Simulation summary

Q: What does MACE-MPA-0 (machine-learned potential) give for Pb2SeTe in P4mm (+1% uniaxial strain along [001])?
A: The lowest optical phonon at the zone centre (negative if imaginary) is -39.62 cm⁻¹.

Task: estimate the rigid-ion Morse (force field) result for LiNbO3-type manganese metastannate.
Answer: lowest optical phonon at the zone centre (negative if imaginary) 132.4 cm⁻¹

Q: What does PET-OMat-S (machine-learned potential) give for ordered Cd0.25Zn0.75S0.75Se0.25 in P3m1, No. 156 (+3% biaxial strain in the (0001) plane)?
A: The lowest optical phonon at the zone centre (negative if imaginary) is 42.45 cm⁻¹.

Q: What does LDA give for rock-salt ZrN in Fm-3m (+1.5% biaxial strain in the (001) plane)?
A: The lowest optical phonon at the zone centre (negative if imaginary) is 472.3 cm⁻¹.

Q: What does vdW-DF-cx give for Li2CuSb in Fm-3m, No. 225?
A: The lowest optical phonon at the zone centre (negative if imaginary) is 61.31 cm⁻¹.

Task: estimate the PET-OMat-S (machine-learned potential) result for niobium monophosphide in I4_1md, No. 109 (-2% biaxial strain in the (110) plane).
Answer: lowest optical phonon at the zone centre (negative if imaginary) 181.8 cm⁻¹

Task: estimate the MACE-MPA-0 (machine-learned potential) result for Fe9PtNi2 in P4/mmm, No. 123.
Answer: lowest optical phonon at the zone centre (negative if imaginary) 101.1 cm⁻¹

Q: What does PBEsol give for GaAl4P4As in R3m (at 2 GPa)?
A: The lowest optical phonon at the zone centre (negative if imaginary) is 54.74 cm⁻¹, the mean electronic relative permittivity is 8.929, the long-wavelength refractive index (mean over directions) is 2.988 and the birefringence (extraordinary less ordinary index) is -0.007.

Q: What does PBE give for Y2InN3 in Immm, No. 71?
A: The lowest optical phonon at the zone centre (negative if imaginary) is 97.48 cm⁻¹.

Task: estimate the SevenNet-0 (machine-learned potential) result for ordered Ta0.5Nb0.5N in P3m1, No. 156.
Answer: lowest optical phonon at the zone centre (negative if imaginary) 66.20 cm⁻¹

Q: What does PET-OMat-S (machine-learned potential) give for ordered SnCd0.5Hg0.5Te2 in Cm, No. 8?
A: The lowest optical phonon at the zone centre (negative if imaginary) is 24.91 cm⁻¹.

Task: estimate the EAM (force field) result for MoCoAl10 in R-3, No. 148 (remark: doubtful: it relaxed to a cell whose proportions differ from the given one's by over 8%).
Answer: lowest optical phonon at the zone centre (negative if imaginary) 64.32 cm⁻¹

Q: What does vdW-DF give for anatase HfO2 in I41/amd (-0.5% biaxial strain in the (001) plane)?
A: The lowest optical phonon at the zone centre (negative if imaginary) is 110.9 cm⁻¹.

Q: What does LDA give for CaInAs in P6_3/mmc, No. 194?
A: The lowest optical phonon at the zone centre (negative if imaginary) is 32.49 cm⁻¹.

Q: What does PET-OMat-S (machine-learned potential) give for FeHf2NbO8 in Cmm2, No. 35?
A: The lowest optical phonon at the zone centre (negative if imaginary) is 64.07 cm⁻¹.

Q: What does EAM (force field) give for Fe9Pt2Pd in P4/mmm, No. 123?
A: The lowest optical phonon at the zone centre (negative if imaginary) is 73.26 cm⁻¹.